Simulation summary

Q: What does LDA + Landauer transport give for Mn substituting for Si at the (131) twin boundary in C54 TiSi2 (1.37 solute atoms per nm², with a the shortest axis and c the longest) (remark: the same calculation in r2SCAN missed its lab check on pure metals' clean boundaries; what a magnetic solute adds depends strongly on the functional; may not be converged)?
A: The specific resistance added to the clean boundary's is -0.030 fΩ m², the specific resistance is 1.91 fΩ m², the mean electron reflection probability is 54.2 % and the Landauer conductance per area is 0.2845 ×10¹⁵ S/m².

Q: What does HSE06 hybrid DFT give for an As vacancy near the interface of Al2O3 on As-terminated GaAs(001) (0.7 Å into the GaAs from interface 1, the upper As-terminated (001) face of GaAs against Al2O3, at a site bonded to 2 Al + 2 Ga) (remark: one site in one model; shallow levels aren't counted; includes a wider rearrangement of the stack; the defect moves or rebonds away from this site)?
A: The stable charge with the Fermi level at the VBM of GaAs is 0.00 e and the stable charge with the Fermi level at the CBM of GaAs is -1 e.

Task: estimate the PBE0-D3(BJ)//ωB97X-D3(BJ) result for gaseous Hf(NMe2)3(NSi2H6) (name: tris(dimethylamido)(disilylamido)hafnium) (remark: not checked against measurements; the ion is at best metastable).
Answer: adiabatic electron affinity -0.25 eV and anion vertical detachment energy 0.95 eV

Q: What does r²SCAN+rVV10 give for the C_2O≡Si• center near the SiO2/3C-SiC(001) interface (0.8 Å into the 3C-SiC from interface 1, total charge 0, reaction: Si• + HF → Si-F + H) (remark: one path at one site in one model; the released atom ends up bonded, not free; not checked against measurements)?
A: The forward barrier is 1.49 eV.

Q: What does harmonic transition-state theory on optB88-vdW//rev-vdW-DF2 give for the splitting of surface-bound SiH3N(CH3)2 into surface-bound SiH2N(CH3)2 and H on the Co/Si-terminated (100) face of CoSi already carrying 8.5 adsorbed chlorine atoms per square nanometer (slab area 1.17 × 10⁻¹⁴ cm² per cell) (remark: the same calculation in rev-vdW-DF2 missed its lab check on clean surfaces' barriers; the surface itself rearranges; the layer rearranges into a higher form than its reference, and a lower one may exist; may be too fast, as any rise to the separated fragments isn't counted)?
A: The log10 of the forward rate constant in s⁻¹ (200 °C) is 1.2, the log10 of the forward rate constant in s⁻¹ (300 °C) is 2.9 and the log10 of the forward rate constant in s⁻¹ (400 °C) is 4.2.

Q: What does rev-vdW-DF2 give for Ga substituting for one Si atom at a depth of 5.1 Å in Si/Ti-terminated Ti5Si3(0001) (remark: this method missed its lab check on pure metals)?
A: The substitution energy (Ga taken from gaseous GaH3 minus 3/2 H2, Si returned to solid Si) is -0.65 eV.

Q: What does DFT (PBEsol) give for Y/H co-substituted tetragonal HfO2 of space group P42/nmc, with Y on 3.12% of cation sites and H on 1.56% of anion sites (cell and ions relaxed to zero stress, single Hf31YO63H SQS cell) (remark: not checked against measurements)?
A: The mean optical permittivity is 5.17.

Task: estimate the r2SCAN meta-GGA result for Ga on Ge's site next to a vacancy of Ge in diamond-cubic Ge (Fd-3m) (in its lowest form at each charge) (remark: the spin is unsure).
Answer: transition level above valence band (-1/-2) 0.29 eV, pressure coefficient of the transition level's height above the valence band (-1/-2) -3 meV/GPa and pressure coefficient of the transition level's depth below the conduction band (-1/-2) 50 meV/GPa

Q: What does HSE06 ΔSCF give for an In atom (bonded to 1 H at 2.05 Å and 5 O at 2.09 to 2.30 Å; bonded to the added H; 1.1 Å into the amorphous In3GaZn2O8 from the interface) at an O vacancy with added H (charge +1; 0.8 Å into the amorphous In3GaZn2O8 from the interface) in a stack of amorphous In3GaZn2O8 capped with amorphous Al2O3 (remark: atoms' shifts narrowly missed their lab check; one small model of the interface)?
A: The core-level In 3d binding-energy shift (relative to the mean line inside the amorphous In3GaZn2O8 without the defect) is 0.78 eV.

Task: estimate the PBEsol on HSE06 geometries result for the complex formed by yttrium replacing aluminum and carbon replacing aluminum (Y_Al–C_Al) in alpha-aluminium oxide (R-3c, rhombohedral) (charge 0, spin 1/2, about C1 symmetry, nucleus: Al with 6 O at 1.78 to 2.18 Å, 3.16 Å from the atom with the most spin, mean of 2 alike) (remark: the sign means little, as η is near 1).
Answer: quadrupole coupling eQVzz/h of ²⁷Al -8.12 MHz

Q: What does PBEsol on HSE06 geometries give for the complex formed by titanium replacing magnesium and boron replacing magnesium (Ti_Mg–B_Mg) in B1 magnesia (charge +1, spin 1, about C1 symmetry, nucleus: Ti with 6 O at 2.08 to 2.25 Å, part of the defect and with the most spin)?
A: The net spin on the atom (in its Voronoi cell) is 1.522 electrons.

Task: estimate the rev-vdW-DF2 result for the band of the rock of CH3 bonded to N (the highest in wavenumber of 3 such; one mode per cell) at the reacting site after the step SiMe3(NMe2) → SiMe3* + NMe2* on pristine GaN(10-10) (computational cell 1.0 nm² in area) (remark: not checked against measurements; the product may have lower forms).
Answer: infrared intensity (per cell, field normal to the surface) 5.0 km/mol

Q: What does binary-encounter-Bethe (BEB) theory on G0W0 levels//ωB97X-D3(BJ) give for gaseous Cu(nacnac)(OH2) (name: aqua(N,N'-dimethyl-2,4-pentanediiminato)copper) (remark: not checked against measurements)?
A: The total electron-impact ionization cross section at 50 eV is 30.3 Å², the total electron-impact ionization cross section at 70 eV is 32.4 Å², the total electron-impact ionization cross section at 100 eV is 32.1 Å², the total electron-impact ionization cross section at 200 eV is 26.6 Å², the total electron-impact ionization cross section at 500 eV is 16.5 Å² and the total electron-impact ionization cross section at 1000 eV is 10.3 Å².

Task: estimate the HSE06 (partly with r²SCAN force constants) + T-matrix and Boltzmann transport result for the gallium monovacancy (V_Ga) in indium gallium zinc oxide (R3m, rhombohedral) (ordered approximant, net defect charge -3 e, 1×10²⁶ defects/m³, e-ph scattering omitted) (remark: the same calculation in r2SCAN missed its lab check on dopants that give free carriers; the defect's scattering is probably a little low; the real, disordered material conducts heat much less well; a lower structure may have been missed; this charge state may not be the stable one).
Answer: mean phonon-defect scattering rate (0.5 THz) 0.12 ns⁻¹, mean phonon-defect scattering rate (1 THz) 1.9 ns⁻¹, mean phonon-defect scattering rate (1.5 THz) 11 ns⁻¹ and mean phonon-defect scattering rate (2 THz) 55 ns⁻¹

Q: What does HSE06 hybrid DFT give for interstitial Ir in 4H-SiC (P63mc) (4H polytype, charge 0, spin 1/2, about C1 symmetry, nucleus: Si with 4 C at 1.80 to 1.89 Å, 5.38 Å from the atom with the most spin) (remark: the isotropic part lacks core polarization)?
A: The isotropic ²⁹Si hyperfine coupling a is -13.9 MHz and the axial ²⁹Si hyperfine coupling b (A∥ = a + 2b) is -1.37 MHz.

Q: What does r2SCAN meta-GGA give for vacancy-mediated migration of rhodium in AlTa2C (P6_3/mmc, hexagonal) (on the Al sublattice, in a pair with one Al vacancy)?
A: The magnetic moment of Rh (at the transition state) is 0 μB, the relaxation volume (at the transition state) is 0.9 Å³, the shortest Rh-Al distance (at the transition state) is 2.47 Å and the shortest Rh-Ta distance (at the transition state) is 2.57 Å.

Task: estimate the HSE06 on r²SCAN geometries result for a Zn atom (bonded to 4 O; 2.37 Å from the defect) at interstitial H (charge -1; as a hydroxyl; nearest metals Zn at 2.4 Å, Zn at 2.4 Å, In at 2.6 Å, In at 2.7 Å and Zn at 2.7 Å) in amorphous oxide of In and Zn in the atomic ratio 1:2 (remark: such values missed their lab check; a learned potential made the glass; it may ionize in a larger cell; metals trap two of the electrons, and in HSE06 such forms are almost never as stable as charge +1; includes a lasting rearrangement of the glass).
Answer: quadrupole coupling C_Q of ⁶⁷Zn 20.4 MHz

Task: estimate the r²SCAN+rVV10 on rev-vdW-DF2 geometries result for an ordered monolayer of the alcohol C4H10O (R-OH → RO* + H*, R = butyl, H* on a surface anion) on adsorbate-free RuO2(110) (surface density 2.55 molecules per nm², 1 in each cell) (remark: not checked against measurements; r2SCAN+rVV10's magnetism here may be an artefact; without spin, though the layer may be magnetic).
Answer: reaction energy per molecule (from the uncoated surface and the gas, negative if favourable) -2.38 eV

Task: estimate the r2SCAN meta-GGA result for the complex formed by carbon replacing arsenic and carbon replacing arsenic (C_As–C_As) in CuAu-I ordered In0.5Ga0.5As (In and Ga in alternate (001) planes (the real alloy is mostly random), charge +2, C1 symmetry, atom: the other of the defect's two C, with 1 C and 1 Ga as neighbours).
Answer: on-site force constant (stiffest axis, with all other atoms held) 85.2 eV/Å², on-site force constant (middle axis, with all other atoms held) 3.23 eV/Å² and on-site force constant (softest axis, with all other atoms held) 2.43 eV/Å²

Q: What does r²SCAN+rVV10 give for a capacitor stack at 0 V (film: wurtzite AlN (0001), both electrodes: Ru (0001)) (8 cation planes thick, hcp Ru strained to fit the film, abrupt single-domain model, with 1/3 N added for each outermost cation at its top interface) (remark: not checked against measurements; such voltages were far off in lab checks, mostly with the wrong sign)?
A: The built-in voltage (top electron barrier minus bottom, at zero displacement field) is -0.41 V.

Task: estimate the RPBE on rescaled rev-vdW-DF2 geometries result for subsurface hydrogen occupying an interstitial position in Pd(111) (H in its lowest-energy position at 2.15–4.3 Å depth, 1.7 atoms nm⁻²).
Answer: absorption energy (H taken from gaseous ½ H2, negative if exothermic) 0.06 eV

Q: What does r²SCAN+rVV10 give for a 4-atom Pd cluster on monolayer MoSe2 (lowest flat-lying form)?
A: The shortest Pd-Pd distance within the cluster is 2.79 Å, the shortest distance to a surface Se atom is 2.36 Å, the net Bader charge on the cluster is 0.12 e, the net Hirshfeld spin moment on the cluster is 0.0 μB and the adhesion energy against the free cluster frozen in this shape (positive if bound) is 5.79 eV.

Q: What does r2SCAN meta-GGA give for an extra O atom in amorphous Ti47N33O20 (mean over cells, at the most stable site) (remark: a most stable site has a host atom moved to another place, and a lower one may have been missed; a learned potential made the glass)?
A: The distance from O to the nearest host atom is 1.93 Å and the coordination number of O is 3.7.

Q: What does rev-vdW-DF2 give for the band of the skeletal bend at C bonded to O and Ru (mixed with the skeletal bend at Ru bonded to seven C and O; antisymmetric Ru-C stretch of C bonded to O and Ru; the 2nd highest in wavenumber of 3 such; one mode per cell) at the reacting site before the step O-Ru(C5H5)(CO)2* + H2O → O-Ru(OH)(CO)2* + CpH (earlier: RuCpEt(CO)2 binds at O-H and loses Et as C2H6) on α-cristobalite SiO2(101) surface with 4.9 single silanol groups per nm² (computational cell 1.6 nm² in area) (remark: not checked against measurements)?
A: The infrared intensity (per cell, field normal to the surface) is 0.4 km/mol.

Task: estimate the r²SCAN on HSE06 geometries result for the complex formed by silicon replacing germanium and hafnium replacing germanium (Si_Ge–Hf_Ge) in alpha-quartz germanium oxide (charge +1, spin 1/2, about C1 symmetry, nucleus: O with 1 Si at 1.60 Å and 1 Ge at 1.76 Å, 2.53 Å from the atom with the most spin) (remark: HSE06, which gave the structure, may spread the hole too far).
Answer: quadrupole coupling eQVzz/h of ¹⁷O -5.72 MHz and net spin on the atom (in its Voronoi cell) 0.138 electrons

Task: estimate the DD-RSH-CAM result for cadmium replacing barium (Cd_Ba) in tetragonal perovskite barium titanium oxide (remark: the perfect host is probably unstable at 0 K; the carriers may be the host's own; a charge may not be stable).
Answer: highest stable charge 2 e

Q: What does r2SCAN meta-GGA give for interstitial rhenium diffusion in molybdenum mononitride (Pnma, orthorhombic) (lattice constants b < c < a)?
A: The Bader charge of Re (in the lowest state) is 0.79 e, the magnetic moment of Re (in the lowest state) is 0 μB, the relaxation volume (in the lowest state) is 23.2 Å³, the shortest Re-N distance (in the lowest state) is 1.90 Å and the shortest Re-Mo distance (in the lowest state) is 2.47 Å.

Task: estimate the r²SCAN+rVV10 + harmonic transition-state theory on rescaled rev-vdW-DF2 geometries and vibrations result for inward diffusion of O at the Al/Rh-terminated RhAl(110) surface (1.3 O atoms/nm², from its most stable site up to 2.15 Å deep to that 2.15 to 4.3 Å deep) (remark: not checked against measurements).
Answer: log10 of the rate constant in s⁻¹ (200 °C) 8.4, log10 of the rate constant in s⁻¹ (300 °C) 9.1 and log10 of the rate constant in s⁻¹ (400 °C) 9.6

Task: estimate the HSE06 hybrid DFT result for calcium replacing aluminum (Ca_Al) in ordered Ga0.875Al0.125As (F-43m, cubic) (ordered alloy, chemical potentials referenced to the elemental phases) (remark: not checked against measurements).
Answer: formation energy with Fermi level in mid gap 0.98 eV, most stable charge with Fermi level in mid gap -1 e, formation energy with Fermi level at valence band top (charge 0) 1.45 eV and formation energy with Fermi level at valence band top (charge -1) 1.73 eV

Task: estimate the PBEsol on r²SCAN geometries result for vacancy-mediated migration of iron in molybdenum phosphide (P-6m2, hexagonal) (Mo-substitutional, in a pair with V_Mo, rich limits at Δμi = 0 or zero vacancy formation energy, whichever is reached first, without other compounds) (remark: the same calculation in r2SCAN missed its lab check; diffusion in real samples may be far faster).
Answer: activation energy of diffusion with equilibrium vacancies (Mo-rich) 6.26 eV and activation energy of diffusion with equilibrium vacancies (P-rich) 4.74 eV

Q: What does rev-vdW-DF2 give for Al(Me-amd)I2 adsorbed on Al-terminated NiAl(100) (Me-amd: N,N'-dimethylacetamidinate) (remark: a bond is so stretched that an adsorbate may be little more than its pieces)?
A: The shortest bond from adsorbate Al to surface Al is 2.44 Å, the shortest bond from adsorbate N to surface Al is 2.03 Å, the shortest bond from adsorbate C to surface Al is 2.07 Å, the shortest bond from adsorbate I to surface Al is 2.70 Å, the longest Al-N bond length within the adsorbate is 1.97 Å and the longest C-N bond length within the adsorbate is 1.55 Å.

Task: estimate the DFT (PBEsol) result for the complex formed by a beryllium monovacancy and calcium replacing beryllium (V_Be–Ca_Be) in wurtzite beryllia (P6_3mc, hexagonal) (lowest-energy state along the hop path) (remark: a rival form or path lies close; not checked against measurements).
Answer: lowest principal value of the elastic dipole (positive if it expands the crystal) (charge -2, Fermi level at the valence band top) 13.6 eV, middle principal value of the elastic dipole (positive if it expands the crystal) (charge -2, Fermi level at the valence band top) 29.3 eV and highest principal value of the elastic dipole (positive if it expands the crystal) (charge -2, Fermi level at the valence band top) 34.8 eV